Computed values

r2SCAN+rVV10 gives polar orthorhombic (Pca21) ZrO2 with Ba on 6.25% of the cation sites and compensating vacancies on 3.12% of the O sites (zero external stress, random alloy modelled by one Zr30Ba2O62 SQS) (remark: not checked against measurements) a lattice parameter a of 5.315 angstrom, a lattice constant b of 5.056 angstrom and a lattice constant c of 5.144 angstrom.